Calculations on Au in an interstitial position in m-zirconium oxide (in the lowest form on its migration path) with DFT-PBEsol (remark: a rival form or path lies close; not checked against measurements) yield a minimum eigenvalue of the elastic dipole tensor P(q = +3), electron chemical potential at the VBM (positive for a defect that expands the host) of 8.3 eV, an intermediate principal value of the elastic dipole tensor (positive = expansive) for charge state +3, Fermi level at the VBM of 15.7 eV and a P_max(q = +3, EF = E_VBM), largest eigenvalue of the elastic dipole tensor (positive = expansion) of 21.6 eV. Calculations on N on the Al site in AlN (aluminium nitride) (in its lowest form at each charge) with DFT-r2SCAN (remark: not checked against measurements) yield a minimum eigenvalue of the elastic dipole tensor P(q = +2), electron chemical potential at the VBM (positive for a defect that expands the host) of -19.3 eV, an intermediate principal value of the elastic dipole tensor (positive = expansive) for charge state +2, Fermi level at the VBM of -19.3 eV and a P_max(q = +2, EF = E_VBM), largest eigenvalue of the elastic dipole tensor (positive = expansion) of -0.7 eV. Calculations on Pd incorporated on the In sublattice in c-indium sesquioxide (in its lowest form at each charge) with DFT-r2SCAN (remark: the supercell may bias an open shell's anisotropy; not checked against measurements) yield a lowest principal elastic dipole moment at charge 0 (positive sign: defect expands the lattice) of -6.0 eV, a P2 (q = 0), elastic dipole tensor eigenvalue with P1 ≤ P2 ≤ P3 (positive for expansion) of -3.3 eV and a largest principal value of the elastic dipole tensor in charge state 0 (positive for lattice expansion) of -0.9 eV. With DFT-r2SCAN, we obtain for Y on Ti's site in anatase TiO2 [I41/amd] (in its lowest form at each charge) (remark: not checked against measurements) a minimum eigenvalue of the elastic dipole tensor P(q = -1), electron chemical potential at the VBM (positive for a defect that expands the host) of 16.9 eV, an intermediate principal value of the elastic dipole tensor (positive = expansive) for charge state -1, Fermi level at the VBM of 20.7 eV and a P_max(q = -1, EF = E_VBM), largest eigenvalue of the elastic dipole tensor (positive = expansion) of 20.7 eV. Calculations on Ti incorporated on the Hf sublattice in m-hafnium dioxide (in its lowest form at each charge) with DFT-r2SCAN (remark: not checked against measurements) yield a lowest principal elastic dipole moment at charge 0 (positive sign: defect expands the lattice) of -9.3 eV, a P2 (q = 0), elastic dipole tensor eigenvalue with P1 ≤ P2 ≤ P3 (positive for expansion) of -6.2 eV and a largest principal value of the elastic dipole tensor in charge state 0 (positive for lattice expansion) of -4.7 eV. Calculations on Be incorporated on the C sublattice in 4H-carborundum (in its lowest form at each charge) with DD-r²SCAN (remark: not checked against measurements) yield a minimum eigenvalue of the elastic dipole tensor P(q = -1), electron chemical potential at the VBM (positive for a defect that expands the host) of 6.4 eV, an intermediate principal value of the elastic dipole tensor (positive = expansive) for charge state -1, Fermi level at the VBM of 16.1 eV and a P_max(q = -1, EF = E_VBM), largest eigenvalue of the elastic dipole tensor (positive = expansion) of 20.7 eV. With DFT-HSE06, we obtain for interstitial Ta in wurtzite GaN [P63mc] (in its lowest form at each charge) (remark: the same atoms are lower as another defect; not checked against measurements) a minimum eigenvalue of the elastic dipole tensor P(q = +3), electron chemical potential at the VBM (positive for a defect that expands the host) of 20.6 eV, an intermediate principal value of the elastic dipole tensor (positive = expansive) for charge state +3, Fermi level at the VBM of 32.4 eV and a P_max(q = +3, EF = E_VBM), largest eigenvalue of the elastic dipole tensor (positive = expansion) of 32.4 eV. With DFT-r2SCAN, we obtain for the vacancy–N complex (V(O)–N(O)) in argutite (germanium oxide) (in its lowest form at each charge) (remark: not checked against measurements) a minimum eigenvalue of the elastic dipole tensor P(q = +1), electron chemical potential at the VBM (positive for a defect that expands the host) of 0.5 eV, an intermediate principal value of the elastic dipole tensor (positive = expansive) for charge state +1, Fermi level at the VBM of 6.8 eV and a P_max(q = +1, EF = E_VBM), largest eigenvalue of the elastic dipole tensor (positive = expansion) of 9.9 eV. With DFT-HSE06, we obtain for Al incorporated on the Si sublattice in zircon-type hafnium(IV) silicate (in its lowest form at each charge) (remark: not checked against measurements) a minimum eigenvalue of the elastic dipole tensor P(q = -1), electron chemical potential at the VBM (positive for a defect that expands the host) of 5.9 eV, an intermediate principal value of the elastic dipole tensor (positive = expansive) for charge state -1, Fermi level at the VBM of 5.9 eV and a P_max(q = -1, EF = E_VBM), largest eigenvalue of the elastic dipole tensor (positive = expansion) of 13.1 eV. With DFT-PBEsol, we obtain for the vacancy–P complex (V(Si)–P(Si)) in MnP-type nickel monosilicide [Pnma, No. 62] (in the lowest form on its migration path) (remark: a rival form or path lies close; not checked against measurements) a lowest eigenvalue of the elastic dipole tensor (positive for lattice expansion) of -9.3 eV, a median of the three elastic dipole tensor eigenvalues (positive when the crystal tends to expand) of -7.2 eV and a highest principal component of the elastic dipole tensor, P_max (positive for expansion of the host) of -3.5 eV. With DD-r²SCAN, we obtain for the vacancy–N complex (V(O)–N(O)) in beta-gallia [C2/m, No. 12] (in its lowest form at each charge) (remark: the supercell may bias an open shell's anisotropy; not checked against measurements) a minimum eigenvalue of the elastic dipole tensor P(q = +2), electron chemical potential at the VBM (positive for a defect that expands the host) of 5.9 eV, an intermediate principal value of the elastic dipole tensor (positive = expansive) for charge state +2, Fermi level at the VBM of 8.7 eV and a P_max(q = +2, EF = E_VBM), largest eigenvalue of the elastic dipole tensor (positive = expansion) of 11.3 eV. With DD-r²SCAN, we obtain for Cd on Si's site in beta-Si3N4 [P63/m] (in its lowest form at each charge) (remark: not checked against measurements) a minimum eigenvalue of the elastic dipole tensor P(q = -2), electron chemical potential at the VBM (positive for a defect that expands the host) of 20.3 eV, an intermediate principal value of the elastic dipole tensor (positive = expansive) for charge state -2, Fermi level at the VBM of 29.6 eV and a P_max(q = -2, EF = E_VBM), largest eigenvalue of the elastic dipole tensor (positive = expansion) of 30.6 eV. With DFT-r2SCAN, we obtain for the Al–vacancy pair (V(Ir)–Al(Ir)) in Ir (iridium) (in the lowest form on its migration path) (remark: the same calculation in PBEsol missed its lab check) a lowest eigenvalue of the elastic dipole tensor (positive for lattice expansion) of -13.8 eV, a median of the three elastic dipole tensor eigenvalues (positive when the crystal tends to expand) of -13.4 eV and a highest principal component of the elastic dipole tensor, P_max (positive for expansion of the host) of -12.4 eV. Calculations on C incorporated on the Si sublattice in α-quartz silicon(IV) oxide (in its lowest form at each charge) with DFT-HSE06 (remark: not checked against measurements) yield a lowest principal elastic dipole moment at charge 0 (positive sign: defect expands the lattice) of -10.0 eV, a P2 (q = 0), elastic dipole tensor eigenvalue with P1 ≤ P2 ≤ P3 (positive for expansion) of -8.0 eV and a largest principal value of the elastic dipole tensor in charge state 0 (positive for lattice expansion) of -3.9 eV. Calculations on the B–vacancy pair (V(C)–B(C)) in cubic diamond (carbon) (in its lowest form at each charge) with DFT-HSE06 yield a lowest principal elastic dipole moment at charge 0 (positive sign: defect expands the lattice) of -2.4 eV, a P2 (q = 0), elastic dipole tensor eigenvalue with P1 ≤ P2 ≤ P3 (positive for expansion) of 2.8 eV and a largest principal value of the elastic dipole tensor in charge state 0 (positive for lattice expansion) of 12.7 eV. With DFT-r2SCAN, we obtain for Si in an interstitial position in ZnO (zinc monoxide) (in the lowest form on its migration path) (remark: a rival form or path lies close; not checked against measurements) a minimum eigenvalue of the elastic dipole tensor P(q = +4), electron chemical potential at the VBM (positive for a defect that expands the host) of 15.8 eV, an intermediate principal value of the elastic dipole tensor (positive = expansive) for charge state +4, Fermi level at the VBM of 20.6 eV and a P_max(q = +4, EF = E_VBM), largest eigenvalue of the elastic dipole tensor (positive = expansion) of 23.0 eV.